WC gives MnFeCoNi₉ [#38] an electronic density of states near the Fermi level (within about 0.4 eV) of 1.043 states/eV per atom, a spin polarization ratio near the Fermi energy of -51.63 % and a maximum spin magnetic moment on a single atom of 3.144 μB. LDA gives ordered Ge₀.₂₅Si₁.₇₅C [#156] an electronic density of states near the Fermi level (within about 0.4 eV) of 0.206 states/eV per atom.